amorphous Si3N4 surface terminated with 4.3 NH2 and 4.3 NH groups per nm², band of the C-H stretch of CH3 bonded to N (the highest in wavenumber of 3 such; 2 modes per cell) at the reacting site after the step N-H* + Hf(NMe2)4 → N-Hf(NMe2)3* + HNMe2, 1.2 nm² cell
functional: rev-vdW-DF2
remark: such values missed their lab check in r2SCAN+rVV10; one small patch, and a learned potential made the glass; the product may have lower forms
harmonic wavenumber (intensity-weighted mean): 2993 cm-1